Simulation summary

## titanium disilicide [Fddd], antimony at the titanium position (Sb_Ti), axes labelled so that c > b > a
PBEsol results
remark: not checked against measurements
formation energy relative to that of Sb's most stable site (extreme Ti-rich limit, where a native defect costs no energy): 5.12 eV
formation energy relative to that of Sb's most stable site (extreme Si-rich limit, where a native defect costs no energy): 0.00 eV
formation energy relative to that of Sb's most stable site (chemical potentials midway between their two extremes): 2.47 eV

## cobalt disilicide [Fm-3m], antimony at the cobalt position (Sb_Co)
PBEsol results
remark: not checked against measurements
formation energy relative to that of Sb's most stable site (extreme Co-rich limit, where a native defect costs no energy): 1.72 eV
formation energy relative to that of Sb's most stable site (extreme Si-rich limit, where a native defect costs no energy): 0.44 eV
formation energy relative to that of Sb's most stable site (chemical potentials midway between their two extremes): 1.08 eV